[rev-vdW-DF2 on r2SCAN+rVV10 geometries] one H atom on free-standing graphene with a divacancy rebuilt as three pentagons and three heptagons (remark: barely checked against measurements): E(host) + E(free atom) − E(host + atom) at the lowest-energy site = 2.65 eV, formation energy at the deepest site with ½ H2 as reference = -0.22 eV, lowest-energy-site energy relative to adsorption on the pristine layer = -1.70 eV
[TASK] (V_N + O) near the interface of polar-oriented GaN with overlying Si3N4, a-Si3N4/GaN(0001) Ga-face, interface 1, 1.5 Å into the a-Si3N4 (remark: one site in one model; a metastable level in HSE06; the same calculation in HSE06 missed its lab check): 0/-1 trap level above the GaN valence band edge = 1.69 eV